First-principles data

With PET-OMat-S (machine-learned potential), we obtain for Al₃Co₆CrV₂ (Immm, orthorhombic) a transverse elastic wave velocity in the polycrystal of 3.977 km s⁻¹ and a Debye temperature from elastic wave velocities of 578.2 K.
With PET-OMAD-S (machine-learned potential), we obtain for PdTa₂Sb₃ (P-4m2, tetragonal) a Hill shear modulus of 61.42 GPa, a modulus of elasticity (Hill average) of 161.7 GPa, a second-order elastic constant C11 of 187.2 GPa, a second-order elastic constant C12 of 139.9 GPa, a second-order elastic constant C13 of 106.5 GPa and a second-order elastic constant C33 of 242.0 GPa.
With optB88-vdW, we obtain for Li₂TeIBr₅ (Cm, monoclinic) (+2% uniaxial strain parallel to [100]) an average volume per atom of 30 Å3/atom.
With AM05, we obtain for ordered Cs₀.₅Rb₀.₅ScO₂ (P-6m2, hexagonal) an average volume per atom of 15 Å3/atom.
Calculations on Mg₅CaP₄ (P-3m1, trigonal) with PBEsol yield a formation energy of -0.8 eV atom⁻¹.
Calculations on SrSWO₆ (P3, trigonal) with r²SCAN yield a B_0 of 51 GPa.
Calculations on Ni₂LaSi (R-3m, rhombohedral) with PBEsol+SOC yield a calculated energy band gap of 0.0 eV.
Calculations on CsRbAu2Te2Se4 (C2) with HSE06 yield a calculated energy band gap of 1.8 eV.
With HISS, we obtain for W₂TiO₈ (P-3m1, trigonal) (using the HfW₂O₈ cell parameters) a calculated energy band gap of 4.6 eV.
With r²SCAN, we obtain for ordered In₀.₅Al₀.₅As₀.₇₅Sb₀.₂₅ (R3m, rhombohedral) (remark: without LO-TO splitting) a highest-frequency Γ mode without LO–TO splitting of 361 1/cm.
Calculations on Ga₂Mn₂Ge (P-3m1, trigonal) with HSE06 (remark: doubtful) yield a B_0 of 57 GPa.
With DD-RSH-CAM, we obtain for Fr2AgAsCl6 (Fm-3m) (+2.4% biaxial strain in the (001) plane, other dimensions held) a calculated smallest direct gap of 4.010 eV.